Computed values

A full inhibitor layer of butanethiol (bound by BuSH + OH* → C4H9S* + H2O) on native-oxide model for ruthenium consisting of a disordered RuO2 layer on Ru(0001) with 3.8 OH per square nanometre (1.57 nm² supercell, coverage of 3.8 molecules/nm²) was studied in r2SCAN+rVV10 (remark: this method missed its lab check on layers' densities and losses; its electronic state is in doubt; one patch of a glass that a learned potential made; sensitive to the site), where its average reaction energy per molecule equals -1.26 eV and its reaction energy for re-adsorption of the most weakly bound molecule equals -0.87 eV.
Within r²SCAN, a Ga atom (bonded to 5 O; 3.19 Å from the defect) at an O vacancy holding two H (charge 0; as two H on metals; the missing O was bonded to 2 In and 1 Ga; nearest metals Ga at 1.9 Å, In at 2.1 Å, In at 2.2 Å, Ga at 3.6 Å and In at 3.7 Å) in amorphous oxide of In and Ga in the atomic ratio 1:1 (remark: such values missed their lab check; a learned potential made the glass) is found to have a ⁷¹Ga quadrupole coupling C_Q (eQV_zz/h) of 10.3 MHz and an asymmetry parameter η of the electric field gradient tensor of 0.41.
N_O in amorphous In-Zn oxide (In:Zn = 1:1) (site-averaged) was studied in HSE (remark: a learned potential made the glass; not checked against measurements, and a related check on crystals missed; the RPA puts such levels lower in energy), where its (+/-) charge transition level below the CBM equals 0.48 eV.
an isolated pair of neutral He and Fe atoms (lowest electronic state found, relative to the separate atoms) was studied in scalar-relativistic MP2 (remark: not checked against measurements), where its interaction energy at a separation of 1.2 Å equals 4.052 eV, its interaction energy at a separation of 1.3 Å equals 2.775 eV, its interaction energy at a separation of 1.4 Å equals 1.954 eV, its interaction energy at a separation of 1.5 Å equals 1.484 eV, its interaction energy at a separation of 1.6 Å equals 1.217 eV and its interaction energy at a separation of 1.8 Å equals 0.966 eV.
A Zn atom (bonded to 5 O at 1.95 to 2.22 Å) in amorphous In-Ga-Zn-O (In:Ga:Zn = 3:1:2) (no defects, quench #6) was studied in LAK on r2SCAN geometries (remark: such values missed their lab check; a learned potential made the glass), where its ⁶⁷Zn quadrupolar coupling constant C_Q equals -16.6 MHz.
Within DD-r2SCAN, a Si_N center in beta-Si3N4 (space group P6_3/m, hexagonal) (nitrogen site having 3 silicon neighbours, mean distance 1.73 Å, excess of spin-up over spin-down worth 1 μB at charge 0 and 0 μB at charge -1, charge -1 relaxed to a metastable form) (remark: one charge is never the lowest (negative U)) is found to have a (0/-) charge transition level above the VBM of 4.85 eV and a (0/-) charge transition level below the CBM of 2.10 eV.
HfO2 (space group P2_1/c, monoclinic) (baddeleyite type, a < b < c, β = 100°, shear plane (110), shear direction [001], all other σij = 0) was studied in RPBE (remark: the same calculation in r2SCAN missed its lab check), where its τ_ideal (true shear stress, first peak) equals 6.27 GPa.
LaNi2In (space group Pmma, orthorhombic) (crystal structure from r2SCAN, cell edges b, a, c in order of increasing length) was studied in r²SCAN, where its G/A (ballistic) across (001) equals 0.374 ×10¹⁵ S/m², its G/A (ballistic) across (100) equals 0.454 ×10¹⁵ S/m², its G/A (ballistic) across (010) equals 0.442 ×10¹⁵ S/m², its G/A (ballistic) across (110) equals 0.451 ×10¹⁵ S/m², its G/A (ballistic) across (101) equals 0.411 ×10¹⁵ S/m² and its G/A (ballistic) across (011) equals 0.450 ×10¹⁵ S/m².
Within ωB97M-V/SMD//B3LYP-D4, TS2 (Ge(OH)3-SnH3 + HF, Ge–Sn cleavage, GeSn cluster model, aq.) (3 further explicit waters, etchant at 1 mol/L, associative path; at this point: Ge-Sn breaks) (remark: the vibrations don't confirm a saddle) is found to have a Ge–Sn(leaving group) Wiberg bond index of 0.08, a central Ge atomic charge (IAO) of 1.84 e and a charge of the departing Sn atom in the intrinsic atomic orbital basis of -0.17 e.
[Ru(H2O)6]³⁺ + CH2N5⁻ ⇌ [Ru(CH3N5)(OH)(H2O)4]²⁺ + H2O in water (ligand, in any protonation state: 5-aminotetrazolate) was studied in PBE0-D3(BJ)/SMD//B3LYP-D4 with no outer waters (remark: the same calculation in ωB97M-V/SMD missed its lab check; the method's mean absolute error on like measurements is 8.8 log units), where its decadic logarithm of the complexation constant at 25 °C equals 25.0.
the gas-phase dissociation Co(EtCp)H → CoH + EtCp was studied in r2SCAN-D4//ωB97X-D3(BJ) (remark: not checked against measurements), where its D_0 equals 3.19 eV.
pyrrole adsorbed on amorphous Si2N2O with 1.7 NH2, 3.4 OH and 3.4 NH per nm² (0.85 intact molecules per nm²) was studied in r2SCAN+rVV10 (remark: one small patch, and a learned potential made the glass; the surface is metastable, as it has a lower form), where its surface preparation energy (distortion to the adsorption geometry) equals 0.09 eV, its molecular deformation energy on adsorption equals 0.02 eV, its adsorbate-surface interaction energy E_int at the adsorbed geometry equals -0.80 eV and its nonlocal dispersion contribution to the adsorption energy equals -0.25 eV.
Within r²SCAN, an In atom (neighbours O at 2.08, 2.11, 2.14, 2.15 and 2.23 Å; nearest metal Ga at 3.08 Å; 2.6 Å from the defect) at an O vacancy (charge +1; the missing O was bonded to 3 In and 1 Ga; nearest metals Ga at 1.9 Å, In at 2.3 Å, In at 2.6 Å, In at 2.6 Å and Ga at 3.2 Å) in amorphous In-Ga-Zn-O (In:Ga:Zn = 1:4:1) (remark: a learned potential made the glass; this form is never the stable one in HSE06) is found to have an atomic s spin population ρs in the PAW sphere of 0.006 electrons, a p-orbital spin population in the atom's PAW sphere of 0.000 electrons and a net spin of d character in the atom's projector augmented-wave sphere of 0.000 electrons.
Within ωB97M-V//ωB97X-D3(BJ), gaseous As(OEt)3 (name: triethoxyarsine) is found to have a ΔE for cation relaxation from the neutral equilibrium structure of -0.69 eV.
An O_i-Sn_Si pair in alpha-quartz SiO2 (space group P3_221, trigonal) (charge +1, spin 1/2, about C1 symmetry, nucleus: O with 1 O at 1.32 Å and 1 Sn at 2.20 Å, part of the defect and with the most spin) was studied in DD-PBE0 on HSE06 geometries, where its isotropic ¹⁷O hyperfine constant A_iso equals -66.4 MHz, its axial component of the ¹⁷O hyperfine tensor, (A∥ − A_iso)/2 equals -106 MHz, its CQ(¹⁷O) equals 15.6 MHz and its N↑ − N↓ in the atom's Voronoi cell equals 0.606 electrons.
Co diffusion by exchange with a vacancy in MoC (space group P-6m2, hexagonal) (substitutional on the C site, paired with V_C) was studied in r²SCAN (remark: this method missed its lab check), where its activation energy of diffusion at a fixed vacancy concentration equals 1.88 eV.
Within PW6B95-D3(BJ)//ωB97X-D3(BJ), the prereaction complex for C6H5NH2(g) + SiCl(OSiH3)3(g) → HCl(g) + Si(OSiH3)3(NHC6H5)(g) (singlet; second reactant: a molecular model of a chloride; surface modeled: silica) (remark: not checked against measurements) is found to have a H_rel (298 K, separated reactants as zero) of -32.0 kJ/mol.
The reaction Zn* + F* + HI(g) → ZnI* + HF(g) at a top Zn atom (originally bonded to 5 F) on (110)-oriented ZnF2 surface (surface unit cell of 1.65 nm²) was studied in ωB97M-V//r2SCAN+rVV10 (remark: not checked against measurements), where its reaction energy of the ligand uptake step equals -0.49 eV.
Within ωB97X-D3(BJ), the gas-phase protonolysis TS for Zn(C2H5)2 + HI → Zn(C2H5)I + C2H6 (S = 0 pathway) is found to have an imaginary-mode wavenumber (magnitude) of 772 cm^-1, a Zn···H separation in the additional bonding contact between the reactants of 1.88 Å, a MBO of the extra Zn–H bond between the two reactants of 0.13 and a q_Hirshfeld (first reactant fragment) of 0.11 e.
the gas-phase dissociation TaCl3⁺ → TaCl2⁺ + Cl was studied in ωB97M-V//ωB97X-D3(BJ) (remark: not checked against measurements), where its dissociation energy at 0 K equals 4.99 eV.
Within r²SCAN, an H atom (of a hydroxyl; nearest O at 0.973 and 2.30 Å; its O has Ga at 1.88 Å (which has 4 O), Zn at 2.10 Å (5 O), Zn at 2.23 Å (5 O)) at interstitial H (charge +1; as a hydroxyl; nearest metals Ga at 2.4 Å, Zn at 2.5 Å, Zn at 2.7 Å, Zn at 2.8 Å and Ga at 2.9 Å) in amorphous InGaZnO4 (remark: such values missed their lab check, which had only other elements; a learned potential made the glass; includes a lasting rearrangement of the glass) is found to have a C_Q (e²qQ/h) of ²H of 0.274 MHz and an asymmetry parameter η of the electric field gradient tensor of 0.05.
Within r²SCAN, an O atom (bonded to 1 In and 3 Zn at 1.92 to 2.34 Å) in amorphous In-Ga-Zn-O (In:Ga:Zn = 1:1:2) (no defects, quench #5) (remark: such values missed their lab check; a learned potential made the glass) is found to have a ¹⁷O C_Q of 3.38 MHz and an asymmetry parameter η of the electric field gradient tensor of 0.51.
Within r²SCAN, wurtzite AlN with In on 33.3% of the cation sites ((0001) film at +2% biaxial strain, one quasi-random Al32In16N48 cell) (remark: not checked against measurements) is found to have a cell parameter a of 3.312 Å and a unit-cell parameter c of 5.168 Å.
Within transition-state theory on optB88-vdW//r2SCAN+rVV10 (no better than guessing on published processes), the initial uptake of MoCl5 after the inhibitor trimethoxy(propyl)silane (100 Pa; a full layer wherever it stays) on pristine TiN(100) against an amorphous SiO2 surface carrying 4.1 OH groups per nm² (precursor partial pressure 10 Pa) (remark: r2SCAN+rVV10 missed its lab check on sticking probabilities; first steps on ideal surfaces, not a film's selectivity; one patch of a glass that a learned potential made; the slab has a lower form; this approach missed its lab check on selectivity; uptake on SiO2 may be too low; uptake on TiN(100) may be too high) is found to have a lg of the uptake rate on TiN(100) relative to that on SiO2, at 250 °C of 21.3, a lg of the uptake rate on TiN(100) relative to that on SiO2, at 400 °C of 17.6 and a lg of the uptake rate on TiN(100) relative to that on SiO2, at 550 °C of 1.0.
Within r2SCAN on r2SCAN+rVV10 geometries, a Ru atom (in C5H5Ru; bonded to 5 C, and to 3 Si of the surface) of the adsorbed product of the step Si-H* + RuCp2 → Si-Ru(C5H5)* + CpH on Si(100)-(2×1) with two H atoms per dimer, one at each end (coverage = 0.85/nm2) (remark: the product may have lower forms) is found to have a ground-state QTAIM charge of Ru of -0.16 e.
Within r2SCAN+rVV10//rev-vdW-DF2, the (101) surface of Rh2Si (space group Pnma) (outer planes as cut: Si/Rh/Rh/Rh at depths of 0.0/0.2/0.5/0.7 Å, number 2 by rising energy of 2 such terminations, which differ deeper down, axes: 5.5 × 3.9 × 7.4 Å) (remark: not checked against measurements) is found to have an E_surf of 2.6 J/m2.
Within B2GP-PLYP-D3(BJ)//ωB97X-D3(BJ), the reaction FeH(CO)2(g) → FeH(CO)(g) + CO(g) (remark: not checked against measurements; a ground state's spin is unsure; spin-contaminated) is found to have a D_0 of 0.36 eV.
Within harmonic transition-state theory on optB88-vdW//rev-vdW-DF2, the reaction W(C2H5)F5* + H* → WF5* + C2H6* on W(110) (remark: the same calculation in rev-vdW-DF2 missed its lab check on barriers; only an estimate, as no saddle converged; a reactant or product has no intact minimum) is found to have a base-10 logarithm of the per-site reverse rate constant in s⁻¹ at 300 °C and unit coverages of -0.2.
the gas-phase protolysis TaF5 + N2H4 → Ta(NH2NH)F4 + HF was studied in ωB97M-V//ωB97X-D3(BJ), where its Eckart transmission coefficient for the highest-energy transition state at 100 °C equals 1, its Eckart transmission coefficient for the highest-energy transition state at 200 °C equals 1, its Eckart transmission coefficient for the highest-energy transition state at 300 °C equals 1 and its Eckart transmission coefficient for the highest-energy transition state at 400 °C equals 1.
the elementary step AlF2* + * → AlF* + F* on Al3Ta(110) with Al termination was studied in optB88-vdW//rev-vdW-DF2 (remark: this method puts whole depositions too far uphill), where its ΔEr (each adsorbed species calculated separately) equals 0.71 eV.
interstitial H near the interface of SiO2 with the ±c faces of 4H-SiC (4.7 Å into the 4H-SiC from interface 2, the C face, (000-1), of 4H-SiC against SiO2, bonded to 1 C + 1 Si at charge +1, bonded to 3 Si at charge -1) was studied in HISS (remark: one site in one model; shallow levels aren't counted), where its thermodynamically stable charge state with EF at the 4H-SiC valence band maximum equals 1 e and its stable defect charge in the n-type limit (EF = E_CBM) of 4H-SiC equals -1 e.
an antiparallel bilayer of SnS2 in AbC AcB stacking (at +4% biaxial strain, sites lettered from the bottom, anions in capitals) was studied in optB86b-vdW (remark: not checked against measurements), where its theoretical band-gap energy equals 1.2 eV.